| Crystal | Space group | Method | Coulomb pseudopotential μ* for a phonon energy of 25 meV |
|---|---|---|---|
| Zr2Co | I4/mcm, no. 140 | a calculation of the electrons' pair interaction (RPA screening on LDA's bands, with Morel-Anderson retardation) | 0.12 |